| compound | system | functional | remark | log10 of the forward rate constant from the adsorbed state (s⁻¹) at 250 °C |
|---|---|---|---|---|
| clean Ru(0001) | reaction HfCp(NMe2)3 → Hf(C5H5)(NMe2)2* + NMe2* (HfCp(NMe2)3 = (cyclopentadienyl)tris(dimethylamido)hafnium), 1.01 nm² cell, gas at 10 Pa | transition-state theory on optB88-vdW//r2SCAN+rVV10 | r2SCAN+rVV10 missed its lab check on sticking probabilities; crowded by its periodic images; with estimated vibrations | 4.6 |